{"compound": "Mg2TaN3", "system": "(100) thin film, about 10 Å thick ({11-20} on the underlying hexagonal axes), with Ca for the outermost Mg", "method": "PBEsol", "mean nearest-neighbour distance [angstrom]": 2.008, "height difference Δz between the highest and lowest atoms [angstrom]": 8.922, "distance from a substituted site to the nearest host atom in the film [angstrom]": 2.284}
{"compound": "MoPt", "space_group": "Pmma", "system": "(110) surface, 5.8 Å film", "method": "PBEsol", "mean nearest-neighbour distance [angstrom]": 2.620, "film thickness measured between the outermost atomic centers [angstrom]": 4.465, "min. internuclear distance [angstrom]": 2.586}
{"compound": "(010) Cd4ZnS3Se2 surface", "space_group": "Cm, #8", "system": "6.2 Å film", "method": "HSE06", "mean nearest-neighbour distance [angstrom]": 2.446, "film thickness measured between the outermost atomic centers [angstrom]": 4.661, "min. internuclear distance [angstrom]": 2.270}
{"compound": "(110) TiFeCoGa surface", "space_group": "F-43m, #216", "system": "8.1 Å film", "method": "r2SCAN", "remark": "doubtful", "mean nearest-neighbour distance [angstrom]": 2.432, "film thickness measured between the outermost atomic centers [angstrom]": 6.361, "min. internuclear distance [angstrom]": 2.394}
{"compound": "(11-20) α-gallium oxide surface", "system": "7.5 Å film", "method": "HSE06", "mean nearest-neighbour distance [angstrom]": 1.880, "film thickness measured between the outermost atomic centers [angstrom]": 6.948, "min. internuclear distance [angstrom]": 1.800}
{"compound": "(010) LiCrGe2O6 surface", "space_group": "C2/c, #15", "system": "8.5 Å film", "method": "HSE06", "mean nearest-neighbour distance [angstrom]": 1.742, "film thickness measured between the outermost atomic centers [angstrom]": 10.64, "min. internuclear distance [angstrom]": 1.651}
{"compound": "MgIn3Sn2", "system": "(010) thin film, about 14 Å thick (on the ordered crystal's own axes), with Sb for the outermost Sn", "method": "PBEsol", "mean nearest-neighbour distance [angstrom]": 3.128, "height difference Δz between the highest and lowest atoms [angstrom]": 12.07, "distance from a substituted site to the nearest host atom in the film [angstrom]": 3.029}
{"compound": "WAl", "system": "(001) thin film, about 12 Å thick ({100} on the underlying cubic axes), with Pt for the outermost Al", "method": "PBEsol", "mean nearest-neighbour distance [angstrom]": 2.691, "height difference Δz between the highest and lowest atoms [angstrom]": 10.06, "distance from a substituted site to the nearest host atom in the film [angstrom]": 2.706}
{"compound": "MnCo3Ga2", "space_group": "Cmmm", "system": "(010) surface, 5.9 Å film", "method": "PBEsol", "mean nearest-neighbour distance [angstrom]": 2.408, "film thickness measured between the outermost atomic centers [angstrom]": 4.028, "min. internuclear distance [angstrom]": 2.361}
{"compound": "rubidium hexaiodopalladate (Rb2PdI6)", "space_group": "I4/m, #87", "system": "(101) face, 19.0 Å film", "method": "HSE06", "mean nearest-neighbour distance [angstrom]": 2.931, "film thickness measured between the outermost atomic centers [angstrom]": 16.58, "min. internuclear distance [angstrom]": 2.678}
{"compound": "(11-20) Sr2NiCu surface", "space_group": "R3m, #160", "system": "4.2 Å film", "method": "r2SCAN", "mean nearest-neighbour distance [angstrom]": 2.570, "film thickness measured between the outermost atomic centers [angstrom]": 2.409, "min. internuclear distance [angstrom]": 2.262}
{"compound": "(100) CaMg5La2 surface", "space_group": "I4/mmm, #139", "system": "12.4 Å film", "method": "r2SCAN", "mean nearest-neighbour distance [angstrom]": 3.218, "film thickness measured between the outermost atomic centers [angstrom]": 11.01, "min. internuclear distance [angstrom]": 3.102}
{"compound": "(11-20) K3LaBr6 surface", "space_group": "R-3, #148", "system": "12.4 Å film", "method": "HSE06", "mean nearest-neighbour distance [angstrom]": 3.010, "film thickness measured between the outermost atomic centers [angstrom]": 10.86, "min. internuclear distance [angstrom]": 2.838}
{"compound": "SnGeSe2", "space_group": "P21/m, #11", "system": "two-dimensional (2D) nanosheet, 2 layers", "method": "r2SCAN+rVV10", "mean nearest-neighbour distance [angstrom]": 2.608, "height difference Δz between the highest and lowest atoms [angstrom]": 8.627, "average spacing between neighboring layers [angstrom]": 5.628}
{"compound": "(001) Pb2SO4F2 surface", "space_group": "C2/c, #15", "system": "12.3 Å film", "method": "HSE06", "mean nearest-neighbour distance [angstrom]": 1.882, "film thickness measured between the outermost atomic centers [angstrom]": 10.66, "min. internuclear distance [angstrom]": 1.466}
{"compound": "(010) Pd4Te surface", "space_group": "Fdd2, #43", "system": "6.6 Å film", "method": "PBEsol", "mean nearest-neighbour distance [angstrom]": 2.669, "film thickness measured between the outermost atomic centers [angstrom]": 5.566, "min. internuclear distance [angstrom]": 2.650}